Task: estimate the GGA-PBEsol result for a neutral Nb-on-Ta antisite (8-fold site) in Ta3NbMo2 (P4/mmm) (24-atom cell).
Answer: electronic DOS in a window of about ±0.4 eV centered on the Fermi energy 0.970 states/eV per atom

Q: What does GGA-PBEsol give for Al(Pd)^× in AlPd4Mg3 (No. 139) (calculated in a cell of 32 atoms)?
A: The electronic DOS in a window of about ±0.4 eV centered on the Fermi energy is 0.357 states/eV per atom.

Task: estimate the BEEF-vdW result for AlB2-type vanadium diboride (No. 191).
Answer: electronic DOS in a window of about ±0.4 eV centered on the Fermi energy 0.391 states/eV per atom

Task: estimate the r²SCAN result for In6Te3SeS4 (P1).
Answer: electronic DOS in a window of about ±0.4 eV centered on the Fermi energy 0.215 states/eV per atom and enthalpy of mixing ΔH_mix from the C2/m end members In3Se2S2 and In3Te2S2 3.227 meV/atom

Task: estimate the HSE12s result for a neutral Sc vacancy (next to 6 N) in Sc3SnCN (P-3m1) (36-atom cell) (remark: doubtful).
Answer: electronic DOS in a window of about ±0.4 eV centered on the Fermi energy 0.254 states/eV per atom

Task: estimate the GAM result for PtCa3Sr (No. 221).
Answer: electronic DOS in a window of about ±0.4 eV centered on the Fermi energy 0.665 states/eV per atom

Task: estimate the WC result for N(C)^× in MoNb2CN2 (No. 156) (calculated in a cell of 24 atoms).
Answer: electronic DOS in a window of about ±0.4 eV centered on the Fermi energy 0.186 states/eV per atom

Task: estimate the r²SCAN+SOC result for a neutral Ru vacancy (next to 2 Ir and 10 Ru) in Ru5Ir (P-62m) (36-atom cell).
Answer: electronic DOS in a window of about ±0.4 eV centered on the Fermi energy 0.846 states/eV per atom

Task: estimate the r²SCAN result for V(La)^× (20-fold site) in Ag2Pt7La3 (No. 12) (calculated in a cell of 36 atoms).
Answer: electronic DOS in a window of about ±0.4 eV centered on the Fermi energy 0.514 states/eV per atom

Task: estimate the HSE06 result for a neutral Pd vacancy (12-fold site) in Pd5HgSe (P4/mmm) (28-atom cell).
Answer: electronic DOS in a window of about ±0.4 eV centered on the Fermi energy 0.265 states/eV per atom

Q: What does rev-vdW-DF2 give for ordered Hf0.5Ti1.5Ga (No. 26)?
A: The electronic DOS in a window of about ±0.4 eV centered on the Fermi energy is 1.199 states/eV per atom.

Task: estimate the r²SCAN result for Bi(Mg)^× (9-fold site) in Bi2IrMg6 (No. 157) (calculated in a cell of 27 atoms).
Answer: electronic DOS in a window of about ±0.4 eV centered on the Fermi energy 0.263 states/eV per atom

Q: What does r²SCAN give for IrUSi (No. 62)?
A: The electronic DOS in a window of about ±0.4 eV centered on the Fermi energy is 0.997 states/eV per atom, the spin polarization near E_F is 32.38 % and the maximum atom-resolved spin moment is 1.828 μ_B.

Task: estimate the optB88-vdW result for Ag(Pb) (site 1 of 2) in NbZrPb2O6 (No. 160) (on 1 of 8 sublattice sites).
Answer: electronic DOS in a window of about ±0.4 eV centered on the Fermi energy 0.287 states/eV per atom

Q: What does HSE06 give for UIrSi3 (I4mm)?
A: The electronic DOS in a window of about ±0.4 eV centered on the Fermi energy is 0.337 states/eV per atom, the spin polarization near E_F is 20.48 % and the maximum atom-resolved spin moment is 2.151 μ_B.

Q: What does BEEF-vdW give for NiCo5NbTa (No. 123) (remark: doubtful: a missing or small moment may come from starting with too little spin, or none)?
A: The electronic DOS in a window of about ±0.4 eV centered on the Fermi energy is 0.940 states/eV per atom.